First-principles data

La₃Rh₆Co₂B₆ (Fmmm, no. 69) by PBE -> lattice parameter along the a axis 5.490 angstrom, unit-cell edge length b 9.863 angstrom, cell parameter along the c axis 17.01 angstrom